Computed values

compound & symmetry & case & theory & computed band gap [eV] & measured \\
\hline
BST 50/50 (BaSrTi2O6) & Amm2, #38 & +3.6% shear strain between [010] and [001] & HSE06 & 3.4 & Ba0.5Sr0.5TiO3 (alloy, Pm-3m): optical gap 3.2 eV (film, spin-coated at 8000 rpm on Si(100), annealed 850 C, reflectance Tauc plot) \\
ordered SnSe1.25S0.75 & Cm, #8 & +0.5% uniaxial strain along [100] & r2SCAN+D3(BJ) & 0.7 & - \\
VNbTe4 & P-6m2, #187 & - & PBE+D3(BJ) & 0.0 & - \\
ordered Hg0.5Zn0.5S & Cm, #8 & +1.6% biaxial strain in the (001) plane & HSE06@PBE & 1.5 & - \\
ZrPdSn & F-43m, #216 & +1.5% biaxial strain in the (111) plane, other dimensions held & HSE06 & 0.6 & - \\
Sr2AlBiO6 & Fm-3m, #225 & at 6 GPa & HSE06@PBE & 2.3 & - \\
Fe2Co2N & P4/mmm, #123 & -2.4% biaxial strain in the (001) plane & LAK & 0.0 & - \\
MgZn3SeTe3 & P3m1, #156 & at 3 GPa & r2SCAN+SOC & 0.9 & - \\
GaB5N3Sb3 & P-6m2, #187 & - & optB88-vdW & 0.0 & - \\
AgScTe2 & P-4m2 & at 1 GPa & HSE06 & 2.2 & - \\
Sb2Se2Te & - & 2D sheet, -0.8% biaxial strain in its plane & PBEsol & 0.8 & - \\
TiVO4 & Cmmm, #65 & -3% uniaxial strain along [010], other dimensions held & RPBE & 0.0 & - \\